First-principles data

Crystal & Space group & System & Theory & Nearest-neighbour Er–Si distance, charge state +2 [angstrom] & off-centre displacement of the Er atom at charge +2 [angstrom] & Nearest-neighbour Er–Si distance, charge state +1 [angstrom] & off-centre displacement of the Er atom at charge +1 [angstrom] & Nearest-neighbour Er–C distance, charge state -1 [angstrom] & off-centre displacement of the Er atom at charge -1 [angstrom] \\
\hline
4H-SiC & P63mc & Er on C's site, on the 2a site with 4 Si neighbours at a mean 1.89 Å & r²SCAN & 2.34 & 0.98 & 2.35 & 0.96 & 2.41 & 0.95 \\